DFT results

[PBEsol] orthorhombic perovskite SrHfO3 (#62), substitutional bismuth on the hafnium site, 1 in every 8 substituted (remark: doubtful): energy of substitution = 8.37 eV
[r2SCAN+D3(BJ)] Ga6Al2N3As5 (#1), substitutional phosphorus on the nitrogen site (site 2 of 3), 1 in every 6 substituted: energy of substitution = 0.15 eV
[r2SCAN] Ga3Al5N7P (P3m1), Sc substituting for Al (site 1 of 5), 1 in 15: energy of substitution = -0.50 eV
[r2SCAN+SOC] Mo2GaC MAX phase, substitutional niobium on the molybdenum site, 1 in every 16 substituted: energy of substitution = -1.00 eV